First-principles data

| compound | space group | case | theory | remark | result |
|---|---|---|---|---|---|
| tetragonal CuAl2 | I4/mcm | (110) face, outer planes as cut: Cu2/Al/Al2/Al at depths of 0.0/0.8/2.1/3.5 Å, axes: 6.0 × 6.0 × 4.9 Å | r2SCAN+rVV10//rev-vdW-DF2 | not checked against measurements; in this method the crystal is unstable against its neighbouring phases | γ_surf (at mid-range chemical potentials) 2.3 J m⁻² |
| gaseous InMeBr⁺ | - | singlet, cation of: bromo(methyl)indium | ωB97X-D3(BJ) | - | Hirshfeld charge of the indium atom 0.91 e; net Hirshfeld charge on the Me ligand 0.09 e; Hirshfeld charge of the bromine atom -0.01 e |